Computed values

Crystal & Theory & E$_{seg}$ per defect [eV] & Excess volume per unit grain boundary area [Å] \\
\hline
Σ13(510) Mo grain boundary with S substituted at the tight site & PET-MAD (a learned potential) & -1.84 & 0.638 \\